DFT results

An ordered monolayer of the phosphonic acid C8H19O3P (R-PO(OH)2 → RPO3H* + ½ H2, R = octyl) on bare Ni(111) (4.81 molecules per nm², 1 per cell) was studied in BEEF-vdW on rev-vdW-DF2 geometries (remark: not checked against measurements; uncertain by about 0.2 μB), where its change in the ferromagnetic slab's spin moment on coating equals 0.2 μB per molecule.